Computed values

| Formula | Symmetry | Functional | Remark | Calculated band gap [eV] |
|---|---|---|---|---|
| Na2LiSi3 | C2/c | HSE06 | - | 1.29 |
| Na2ZnSiSe4 | I-42m | DD-r²SCANH with spin-orbit coupling | - | 3.59 |
| SnHgSe<sub>2</sub> | No. 156 | HSE06 | - | 0.67 |
| Zn2CoO3 | Imm2 | HSE06 | - | 1.98 |
| VAlSr<sub>2</sub>O<sub>6</sub> | No. 225 | G0W0 with spin-orbit coupling | - | 2.70 |
| Ta<sub>3</sub>HfSiB<sub>3</sub>O<sub>16</sub> | No. 115 | HSE06 | - | 5.21 |
| CdZnSi2As4 | I-4 | DD-RSH-CAM with spin-orbit coupling | - | 1.73 |
| CuPbOSe | No. 139 | r²SCAN | - | 0.00 |
| VAlDy<sub>2</sub>O<sub>6</sub> | No. 14 | r²SCAN+U | 4f levels left out | 1.52 |
| Al<sub>3</sub>Cs<sub>3</sub>Si<sub>20</sub> | No. 223 | r²SCAN | - | 1.04 |
| Ba2AlNbO6 | Fm-3m | HSE06 | - | 4.49 |
| OF<sub>7</sub>P | No. 2 | r²SCAN+rVV10 | - | 3.74 |